Simulation summary

SnTiS₃Se (P3m1, No. 156) by PBE+D3(BJ) -> ΔEf -0.9 eV atom⁻¹
InSbSTe₂ (R3m, No. 160) by PBE+D3(BJ) (remark: without LO-TO splitting) -> highest-frequency Γ mode without LO–TO splitting 195 1/cm